First-principles data

HSE06 hybrid DFT gives TlCrRuO6 (No. 149) a computed band gap of 1.75 eV. r2SCAN+rVV10 shifted to the HSE06 gap gives Ag2PbMgCl6 (R3) a refractive index at 589 nm (across c) of 1.98 and a refractive index at 589 nm (along c) of 1.95. r2SCAN+rVV10 gives Ba2RhPdBi4 (Amm2) a states at Fermi level with spin-orbit coupling of 0.38 per eV per atom. r2SCAN+rVV10 gives InIrCl6 (No. 5) a nearest neighbours (Ir–Cl) of 2.35 Å and a nearest neighbours (In–Cl) of 2.53 Å. r2SCAN+rVV10 shifted to the HSE06 gap predicts that BaSb2Te4 (No. 63) has a refractive index at long wavelengths of 4.88, an electronic permittivity of 23.8, a refractive index at 589 nm of 4.94, a birefringence at long wavelengths of 0.903, a birefringence at 589 nm of 2.292 and an onset of direct absorption at 1 per μm of 0.58 eV. r2SCAN meta-GGA gives PbAm2O2 (No. 139) an electrons per atom (filled shells, Am 5f) of 6.4, a band centre from the Fermi level (filled shells, Am 5f) of -0.83 eV, an electrons per atom (filled shells, O 2p) of 4.6 and a band centre from the Fermi level (filled shells, O 2p) of -4.59 eV. r2SCAN meta-GGA gives NaPbPdO4 (C2/c) a magnetic moment of 0.00 μB/atom. r2SCAN meta-GGA predicts that SmScSi (I4/mmm) has a field gradient Vzz (Sc) of 1.65 ×10²¹ V/m², a field gradient's asymmetry (Sc) of 0.97, a quadrupole coupling size (Sc) of 8.79 MHz, a highest NQR line (Sc) of 1.69 MHz, a field gradient Vzz (Si) of -0.35 ×10²¹ V/m² and a field gradient's asymmetry (Si) of 0.00.